According to r²SCAN+rVV10, Be4La2Zr [No. 166] has a volume per atom of 18.0 Å³/atom.

According to DFT (r2SCAN), AgBaNaO4Si [No. 198] has a density ρ of 4.77 g/cm3, a signed distance to the hull of all other phases (positive above) of 109 meV/atom and an energy of cohesion of 5.05 eV atom⁻¹.

At the DFT (r2SCAN) level, interstitial H in Sc2GaSi2 [P4/mbm] shows a binding energy of an extra hydrogen atom to the host lattice of -0.56 eV, a change in cell volume induced by one extra hydrogen atom of 2.9 Å3 and a change in total cell magnetisation on addition of one hydrogen atom of 0.00 μB.

According to DFT (r2SCAN), Ba2Cl2H5KLi2 [No. 139] has a bulk modulus K of 30 GPa.

At the HSE06 with spin-orbit coupling where it matters, over all directions level, ordered Mg0.7Zn0.3O [No. 187] shows an electron effective mass m* of 0.35 m_0.

According to HSEsol, O48Sn16TeTi7 [No. 65] has a theoretical bandgap energy of 1.82 eV.

According to DFT (r2SCAN), the (101) surface of HfTi2N3 [Pnma] has a vacuum work function of 2.31 eV.

At the HSE06, as a correction to r²SCAN+rVV10 level, the (0001) AsK7S2 surface [No. 194] shows an E_vac − E_VBM (HSE06) of 2.03 eV and an electron affinity χ of the lowest-energy surface calculated with HSE06 of 0.97 eV.